Hf5Si3 (P63/mcm): calculated and measured properties

Lattice constant a: calculated: DFT-PBEsol 7.823 Å; DFT (LDA) 7.77 Å; DFT-PBE 7.886 Å; DFT (r2SCAN) 7.861 Å | expt.: 7.89 Å (Mn5Si3 type); 7.888 Å (D8_8 hexagonal)